Computed values

* indium grain-boundary diffusion along the CSL Σ5 (310)[001] symmetric tilt boundary in face-centred cubic rhodium: GGA-PBEsol (remark: the same calculation in r2SCAN missed its lab check) energy of In in the substitutional position above its ground-state configuration there 0.00 eV, E(In_Rh + V_Rh pair) − E(most stable In state there) 1.03 eV, energy of interstitial or interstitialcy In above the most favourable In configuration there 1.02 eV